Calculated properties

zinc-blende InP, substitutional rhenium on the indium site, optimal growth conditions for doping, Re at -0.15 eV and In at -0.05 eV on a chemical-potential scale where the pure elements are 0 / r2SCAN+rVV10 with HSE06 band edges (remark: not checked against measurements) / charge-state +2 formation energy (E_F at the VB maximum) 1.73 eV / charge-state +1 formation energy (E_F at the VB maximum) 1.95 eV / charge-state 0 formation energy (E_F at the VB maximum) 2.50 eV / charge-state -1 formation energy (E_F at the VB maximum) 4.14 eV / charge-state -2 formation energy (E_F at the VB maximum) 6.03 eV / defect formation energy at mid-gap 2.50 eV
paratellurite (TeO2), substitutional indium on the tellurium site, optimal growth conditions for doping, In at -3.34 eV and Te at -0.97 eV on a chemical-potential scale where the pure elements are 0 / r2SCAN with HSE06 band edges (remark: the defect may not keep this charge in a larger cell; not checked against measurements) / charge-state -4 formation energy (E_F at the VB maximum) 14.27 eV
BN in #216, substitutional nickel on the boron site, optimal growth conditions for doping, Ni at 0 eV and B at -1.6 eV on a chemical-potential scale where the pure elements are 0 / r2SCAN with HSE06 band edges (remark: not converged with the cell's size; an unsure finite-size correction; not checked against measurements) / charge-state -3 formation energy (E_F at the VB maximum) 20.19 eV
wurtzite AlN in #186, substitutional selenium on the nitrogen site, optimal growth conditions for doping, Se at -1.68 eV and N at -3.26 eV on a chemical-potential scale where the pure elements are 0 / r2SCAN with HSE06 band edges (remark: not converged with the cell's size; not checked against measurements) / charge-state +1 formation energy (E_F at the VB maximum) -0.45 eV / defect formation energy at mid-gap 2.35 eV
greenockite (CdS), interstitial nitrogen, best-case growth conditions for incorporation, μ_N = -1.03 eV with the elemental standard state as zero / r2SCAN+rVV10 with HSE06 band edges (remark: a lower state may be missing; an unsure finite-size correction; not checked against measurements) / charge-state +3 formation energy (E_F at the VB maximum) 3.55 eV
InAl7N8 in #8, substitutional chromium on the indium site, chemically ordered alloy, μ − μ_element = -1.55 eV for Cr and 0 eV for In / r2SCAN with HSE06 band edges (remark: an unsure finite-size correction; not checked against measurements) / charge-state +3 formation energy (E_F at the VB maximum) -2.56 eV
wurtzite GaN, substitutional boron on the gallium site, optimal growth conditions for doping, B at -1.45 eV and Ga at 0 eV on a chemical-potential scale where the pure elements are 0 / r2SCAN with HSE06 band edges (remark: not checked against measurements) / charge-state +2 formation energy (E_F at the VB maximum) 3.02 eV / charge-state 0 formation energy (E_F at the VB maximum) 2.04 eV / defect formation energy at mid-gap 2.04 eV
2H-MoTe2 in P63/mmc, interstitial C, in the growth that favours it most, with chemical potentials relative to the elements of 0 eV for C / r2SCAN+rVV10 with HSE06 band edges (remark: a lower state may be missing; not converged with the cell's size; not checked against measurements) / charge-state -2 formation energy (E_F at the VB maximum) 5.18 eV
cubic perovskite SrTiO3, substitutional fluorine on the oxygen site, optimal growth conditions for doping, F at -5.22 eV and O at -4.68 eV on a chemical-potential scale where the pure elements are 0 / r2SCAN with HSE06 band edges + a hydrogenic model with r2SCAN's band mass (remark: not checked against measurements) / charge-state 0 formation energy (E_F at the VB maximum) 0.08 eV
α-As2Te3, substitutional fluorine on the tellurium site, 4i Wyckoff site, 3 As neighbours, mean distance 2.82 Å, most favourable growth conditions, Δμ_F = -3.07 eV and Δμ_Te = -0.01 eV relative to the elemental phases / r2SCAN+rVV10 with HSE06 band edges (remark: not checked against measurements) / charge-state +1 formation energy (E_F at the VB maximum) 0.48 eV / charge-state -1 formation energy (E_F at the VB maximum) 1.57 eV / defect formation energy at mid-gap 0.87 eV
bixbyite In2O3 in Ia-3, interstitial Zn, in the growth that favours it most, with chemical potentials relative to the elements of -0.21 eV for Zn / r2SCAN with HSE06 band edges (remark: a lower state may be missing; not checked against measurements) / charge-state +2 formation energy (E_F at the VB maximum) -3.13 eV / defect formation energy at mid-gap -0.53 eV
2H-WSe2, substitutional chlorine on the selenium site, using elemental reference phases for the atomic chemical potentials / HSE06 hybrid DFT (remark: not converged with the cell's size; not checked against measurements) / charge-state 0 formation energy (E_F at the VB maximum) 1.53 eV
α-Ga2O3 in R-3c, interstitial Cl, in the growth that favours it most, with chemical potentials relative to the elements of -1.2 eV for Cl / r2SCAN with HSE06 band edges (remark: a lower state may be missing; an unsure finite-size correction; not checked against measurements) / charge-state +5 formation energy (E_F at the VB maximum) -0.16 eV / charge-state +4 formation energy (E_F at the VB maximum) 1.34 eV / charge-state +3 formation energy (E_F at the VB maximum) 2.01 eV
4H-SiC, substitutional molybdenum on the carbon site, 2b site, 4-fold coordinated by Si, average neighbour distance 1.88 Å, at the chemical potentials giving the lowest formation energy, μ_Mo = -0.31 eV and μ_C = -0.04 eV referenced to the elements / r2SCAN with HSE06 band edges (remark: not converged with the cell's size; an unsure finite-size correction; not checked against measurements) / charge-state +4 formation energy (E_F at the VB maximum) 5.27 eV / charge-state +3 formation energy (E_F at the VB maximum) 4.93 eV
3R-MoS2, substitutional hydrogen on the sulfur site, site 3a, first shell 3 × Mo at 2.40 Å on average, in the dopant's best-case growth limit, with H at -0.71 eV and S at -1.49 eV versus their elemental reference phases / r2SCAN+rVV10 with HSE06 band edges (remark: not checked against measurements) / charge-state +1 formation energy (E_F at the VB maximum) 1.67 eV / charge-state 0 formation energy (E_F at the VB maximum) 1.93 eV / charge-state -1 formation energy (E_F at the VB maximum) 2.74 eV / charge-state -2 formation energy (E_F at the VB maximum) 4.40 eV / defect formation energy at mid-gap 1.93 eV
Ge-I, substitutional selenium, optimal growth conditions for doping, Se at -0.47 eV and Ge at 0 eV on a chemical-potential scale where the pure elements are 0 / r2SCAN with HSE06 band edges (remark: an unsure finite-size correction; not checked against measurements) / charge-state +2 formation energy (E_F at the VB maximum) 1.35 eV / charge-state +1 formation energy (E_F at the VB maximum) 1.53 eV / charge-state 0 formation energy (E_F at the VB maximum) 2.05 eV / defect formation energy at mid-gap 1.91 eV
monoclinic As2Se3 in #14, substitutional tin on the selenium site, 4e site, 2 × As at avg. 2.41 Å, most favorable growth limit for this defect, Δμ(Sn) = -0.87 eV, Δμ(Se) = -0.23 eV vs. the elements / r2SCAN+rVV10 with HSE06 band edges (remark: not checked against measurements) / charge-state +2 formation energy (E_F at the VB maximum) 0.37 eV / charge-state +1 formation energy (E_F at the VB maximum) 1.10 eV / charge-state 0 formation energy (E_F at the VB maximum) 1.85 eV / charge-state -1 formation energy (E_F at the VB maximum) 3.42 eV / charge-state -2 formation energy (E_F at the VB maximum) 5.16 eV / defect formation energy at mid-gap 1.85 eV
wurtzite ZnO, substitutional cadmium on the zinc site, optimal growth conditions for doping, Cd at -1.42 eV and Zn at -2.18 eV on a chemical-potential scale where the pure elements are 0 / r2SCAN with HSE06 band edges (remark: not checked against measurements) / charge-state 0 formation energy (E_F at the VB maximum) 0.34 eV / defect formation energy at mid-gap 0.34 eV
rhombohedral Sb2Te3 in #166, substitutional boron on the antimony site, optimal growth conditions for doping, B at 0 eV and Sb at -0.33 eV on a chemical-potential scale where the pure elements are 0 / r2SCAN+rVV10 with HSE06 band edges (remark: an unsure finite-size correction; not checked against measurements) / charge-state 0 formation energy (E_F at the VB maximum) 1.55 eV / defect formation energy at mid-gap 1.55 eV
WO3 in P21/c, Gd on W's site, in the growth that favours it most, with chemical potentials relative to the elements of -8.69 eV for Gd and -5.96 eV for W / r2SCAN with HSE06 band edges (remark: the guest's 4f shell is frozen; not checked against measurements) / charge-state -3 formation energy (E_F at the VB maximum) 10.05 eV / defect formation energy at mid-gap 5.39 eV
HfO2 in #29, substitutional vanadium on the hafnium site, optimal growth conditions for doping, V at -3.9 eV and Hf at -7.34 eV on a chemical-potential scale where the pure elements are 0 / r2SCAN with HSE06 band edges (remark: not checked against measurements) / charge-state +1 formation energy (E_F at the VB maximum) -1.09 eV / charge-state 0 formation energy (E_F at the VB maximum) 1.02 eV / charge-state -1 formation energy (E_F at the VB maximum) 3.68 eV / charge-state -2 formation energy (E_F at the VB maximum) 8.15 eV / defect formation energy at mid-gap 0.64 eV
ferroelectric LiNbO3 in #161, interstitial nitrogen, best-case growth conditions for incorporation, μ_N = -1.03 eV with the elemental standard state as zero / r2SCAN with HSE06 band edges (remark: a lower state may be missing; not checked against measurements) / charge-state -3 formation energy (E_F at the VB maximum) 16.52 eV
HfZrO4 in P-1, B on Zr's site, an ordered alloy, with chemical potentials relative to the elements of 0 eV for B and 0 eV for Zr / r2SCAN with HSE06 band edges (remark: not checked against measurements) / charge-state +3 formation energy (E_F at the VB maximum) 4.85 eV / charge-state +2 formation energy (E_F at the VB maximum) 5.86 eV / charge-state +1 formation energy (E_F at the VB maximum) 6.91 eV / charge-state -1 formation energy (E_F at the VB maximum) 8.28 eV / defect formation energy at mid-gap 5.59 eV
rutile SnO2 in P42/mnm, interstitial Ar, in the growth that favours it most, with chemical potentials relative to the elements of 0 eV for Ar / r2SCAN with HSE06 band edges (remark: a lower state may be missing; not checked against measurements) / charge-state +2 formation energy (E_F at the VB maximum) 5.16 eV / charge-state +1 formation energy (E_F at the VB maximum) 6.39 eV / charge-state 0 formation energy (E_F at the VB maximum) 7.59 eV / defect formation energy at mid-gap 7.59 eV